Calculated properties

Calculations on the molybdenum tungsten oxide MoWO₆ (space group Pma2, No. 28) with HSE06 (remark: doubtful: the cell and its end members may not have kept one structure) yield an energy of mixing from WO3 and MoO3 in the Pbcm structure of 4.571 meV/atom.